Calculated properties

Calculations on the etch step (*O)3Si(NH2) + HCl(g) → (*O)3SiCl + NH3(g) (HCl replacing NH2) on α-cristobalite SiO2(101) with a surface NH2 density of 4.9 nm⁻² (cell area 1.63 nm²) with rev-vdW-DF2//r²SCAN+rVV10 (remark: r2SCAN+rVV10 missed its lab check on barriers; a higher saddle may lie on the way; a lower path may exist; the saddle covers only a later part of the step; the saddle covers only part of the step; the surface is metastable, as it has a lower form) yield a reverse activation energy relative to the adsorbed products of 1.03 eV.